Calculations on triclinic C$_8$H$_8$OS$_2$ in P-1 with r²SCAN+D3(BJ) (remark: doubtful: the cell may not be fully relaxed) yield a m$_e$* of 4.38 m_0.
Calculations on tetragonal CuAlSiO$_4$ in I-4 with r2SCAN yield a hole effective mass (harmonic mean over directions) of 8.748 m_0, a Voigt–Reuss–Hill shear modulus of 35.97 GPa, a VRH Young's modulus of 96.05 GPa, a C$_{11}$ of 120.7 GPa and a C$_{12}$ of 70.01 GPa.
Calculations on orthorhombic Hf$_3$Zn$_5$ in Pmmm with r2SCAN yield an enthalpy of formation of -0.18 eV per atom.
Calculations on monoclinic Mo$_2$WVSe$_5$Te$_3$ in Pm with r²SCAN+D3(BJ) yield a unit-cell parameter a of 5.873 Å, a b-axis length of 3.391 Å, a unit-cell edge length c of 13.46 Å, a ρ of 7.458 g/cm3, an average distance from each atom to its closest neighbor of 2.554 Å and a β (conventional cell) of 90.35 °.
With PBEsol, we obtain for MnCo2Al3 in P4/mmm a bulk elastic modulus of 174 GPa.
With HSE06, we obtain for hexagonal Ti$_5$Pb$_3$ in P6$_3$/mcm (uniaxial [0001] strain of +2.4%) a calculated E$_g$ of 0.00 eV.
With LDA, we obtain for tetragonal Be$_2$CuScTe$_4$ in I-42m a m$_e$* of 0.74 m_0.
With r2SCAN, we obtain for Sn7Si4C3 in R3m a cell volume per atom of 22.1 Å³/atom.
With PBEsol, we obtain for orthorhombic ZnHg$_3$STe$_3$ in Pmm2 a bulk elastic modulus of 47 GPa.
Calculations on monoclinic As$_2$OS$_2$ in C2/m with r²SCAN+D4 (remark: doubtful: it includes the strain energy of another functional's geometry) yield an enthalpy of formation of -0.49 eV per atom.
Calculations on monoclinic Ga$_2$Sc$_3$N$_5$ in C2/m with r2SCAN yield a minimum first-shell distance around Sc of 2.166 Å and a distance from scandium to the furthest atom in its first coordination sphere of 2.268 Å.
Calculations on Sc5OsPd4 in P4/mmm with AM05 yield a calculated E$_g$ of 0.00 eV.